PtAl<sub>2</sub> (Fm-3m), one Ar atom captured by the Pt monovacancy by RPBE on rescaled r2SCAN geometries (remark: not checked against measurements; the lowest interstitial has a host atom off its site, which may take a high barrier to reach; in the undisturbed crystal it would dissolve less, bind to vacancies much more strongly and perhaps move faster) => log₁₀ c<sub>v</sub> for 50% Ar trapping at 100 °C (c<sub>v</sub> in vacancies per host atom) -26.5, log₁₀ c<sub>v</sub> for 50% Ar trapping at 400 °C (c<sub>v</sub> in vacancies per host atom) -14.6, log₁₀ c<sub>v</sub> for 50% Ar trapping at 800 °C (c<sub>v</sub> in vacancies per host atom) -9.1
a single F adatom on W(100) by RPBE (remark: the same calculation in r2SCAN+rVV10 missed its lab check on barriers) => E<sub>d</sub> (hopping, easiest direction) 0.182 eV, second-lowest directional hopping barrier for surface diffusion 0.394 eV
the gas-phase oxidative addition RhH(CO)3 + CH3CH2I → RhH(C2H5)I(CO)3 by transition-state theory with Eckart tunneling on ωB97M-V//ωB97X-D3(BJ) (remark: this method missed its lab check on rates; may be far slower at low pressure; backside and radical paths weren't searched) => decadic logarithm of the fraction of reactive collisions in the infinite-pressure limit at 100 °C -22.4, decadic logarithm of the fraction of reactive collisions in the infinite-pressure limit at 200 °C -18.9, decadic logarithm of the fraction of reactive collisions in the infinite-pressure limit at 300 °C -16.6, decadic logarithm of the fraction of reactive collisions in the infinite-pressure limit at 400 °C -15.0
monoclinic ZrO<sub>2</sub>, technetium dopant on a zirconium site, charge 0, spin 3/2, about C1 symmetry, nucleus: O with 1 Tc at 2.02 Å and 2 Zr at 2.12 to 2.18 Å, 2.02 Å from the atom with the most spin by r2SCAN on HSE06 geometries (remark: in a test radical the isotropic part was over 25% off the all-electron value) => isotropic ¹⁷O HFCC -2.96 MHz, ¹⁷O anisotropic hfi parameter (A∥ − a)/2 2.65 MHz
Si dangling bond (backed by three C) with added Br near the interface of nitrided SiO2 on the polar faces of 4H-SiC, 0.7 Å into the 4H-SiC from interface 1, the Si face, (0001), of 4H-SiC against nitrided SiO2 by DFT-HSE06 (remark: one site in one model; shallow levels aren't counted; a lower structure may be missing; its depth differs with its charge) => thermodynamically stable charge state over the entire 4H-SiC band gap 0.00 e
bond-breaking step HCOOH* → HCOO* + H* on fluorine-precovered molybdenum (321), 10.8 F nm⁻², 1.11 nm² cell by harmonic transition-state theory on rev-vdW-DF2 (remark: this method missed its lab check on clean surfaces' barriers) => log10(k<sub>f</sub>/s⁻¹) at 200 °C 7.6, log10(k<sub>f</sub>/s⁻¹) at 300 °C 8.6, log10(k<sub>f</sub>/s⁻¹) at 400 °C 9.3, log10(k<sub>rev</sub>/s⁻¹) at 300 °C, per site at unit coverages 3.3
reactant complex of the gas-phase insertion MoCp2Cl2 + SiF2 → Mo(SiClF2)Cp2Cl, singlet by ωB97M-V//ωB97X-D3(BJ) (remark: not checked against measurements) => enthalpy change from the free reactants at 298 K -69.6 kJ mol⁻¹
RuO2 (P42/mnm), S migration by the interstitial mechanism, in the fastest direction, nearly isotropic, under 1 bar each of H2S and H2, as if the solution stayed dilute and no compound formed by PBEsol + harmonic transition-state theory on rescaled r2SCAN geometries and vibrations (remark: not checked against measurements; run without spin, though r2SCAN would give the crystal moments; a lower path may have been missed) => base-10 logarithm of the permeability in atoms per meter per second at 100 °C -48.4, base-10 logarithm of the permeability in atoms per meter per second at 400 °C -18.2, base-10 logarithm of the permeability in atoms per meter per second at 800 °C -4.0